Simulation summary

| Formula | Symmetry | Theory | Remark | Formation energy from the elements [eV per atom] |
|---|---|---|---|---|
| ordered Mg$_{0.5}$Cd$_{0.5}$Y$_3$Si$_2$ | #123 | DFT-LDA | doubtful: it includes the strain energy of another functional's geometry | -0.46 |
| Ba$_2$Sc$_2$O$_5$ | #123 | GGA-PBEsol | - | -3.24 |
| ScHfNO$_2$ | #24 | DFT-LDA | doubtful: it includes the strain energy of another functional's geometry | -3.30 |
| ordered Ge$_{0.2}$Sn$_{0.8}$S$_{0.4}$Te$_{0.6}$ | #139 | HSE | - | -0.18 |
| CoWP2 | P63/mmc | GGA-PBEsol | - | -0.63 |
| Sc$_4$InAl$_2$N$_7$ | #166 | HSE | doubtful: it includes the strain energy of another functional's geometry | -1.48 |
| NpSbTe | #129 | PET-OMat-S (machine-learned potential) | - | -0.60 |
| Zn2CdSnO4 | Imm2 | GGA-PBEsol | - | -1.06 |
| PtAuSn$_6$ | #148 | HSE | - | -0.13 |
| ordered Zr$_{1.5}$Ti$_{0.5}$CIn | #156 | GGA-PBEsol | - | -0.76 |
| Pt$_3$ZnSb$_2$ | #63 | r²SCAN | - | -0.46 |
| Ti3Nb2C4 | C2/m | vdW-DF-cx | doubtful: it includes the strain energy of another functional's geometry | -0.82 |
| La$_2$Sc$_3$Ga$_2$N$_7$ | #107 | MACE-MPA-0 (machine-learned potential) | - | -1.08 |
| Ti$_4$Co$_2$CuIn$_4$ | #10 | BEEF-vdW | - | -0.18 |
| WNi4 | I4/m | BEEF-vdW | doubtful: it includes the strain energy of another functional's geometry | -0.06 |
| Zr$_2$NiGa | #123 | MACE-MPA-0 (machine-learned potential) | - | -0.42 |